| Formula | Space group | Case | Method | Remark | Result |
|---|---|---|---|---|---|
| SrMnOSe | P21/m | - | DFT (r2SCAN) | - | heat of formation -2.07 eV/atom |
| Mg4B6O12S | I-43m | electron carriers | r2SCAN + SOC | - | peak relaxation-time-normalized power factor at 300 K 2.9 ×10¹⁰ W/(m K² s); peak relaxation-time-normalized power factor at 600 K 8.0 ×10¹⁰ W/(m K² s); peak relaxation-time-normalized power factor at 900 K 14 ×10¹⁰ W/(m K² s) |
| CuBaP | P-6m2 | - | DFT (r2SCAN) | - | heat of formation -0.89 eV/atom |
| BSe | R-3m | - | r2SCAN+rVV10 | - | one-dimensional r.m.s. amplitude of vibration of boron atoms at 298 K 0.081 Å; one-dimensional r.m.s. amplitude of vibration of selenium atoms at 298 K 0.075 Å |
| Ti4SiN3 | P63/mmc | - | DFT (r2SCAN) | - | mean on-site interatomic force constant (IFC) for Ti 223 N/m; mean on-site interatomic force constant (IFC) for Si 114 N/m; mean on-site interatomic force constant (IFC) for N 245 N/m |
| M'-terbium tantalate | - | electron carriers | hybrid DFT (HSE06) | - | Seebeck coefficient at 600 K and a carrier concentration of 1e+18 cm⁻³ -711 μV/K; Seebeck coefficient at 600 K and a carrier concentration of 1e+19 cm⁻³ -513 μV/K; Seebeck coefficient at 600 K and a carrier concentration of 1e+20 cm⁻³ -317 μV/K; Seebeck coefficient at 600 K and a carrier concentration of 1e+21 cm⁻³ -138 μV/K |
| InSbSe | Cm | - | r2SCAN and r2SCAN+rVV10 | signs depend on the cell's orientation | EO coefficient r33 -7.90 pm/V; EO coefficient r51 -6.32 pm/V; EO coefficient r42 -4.07 pm/V; EO coefficient r21 -3.72 pm/V; EO coefficient r13 -2.94 pm/V; EO coefficient r23 -2.93 pm/V |
| aluminogermanate sodalite Al3Li4Ge3O12Cl | - | - | DFT (r2SCAN) | without LO-TO splitting | highest optical phonon frequency at Γ 908 cm^-1 |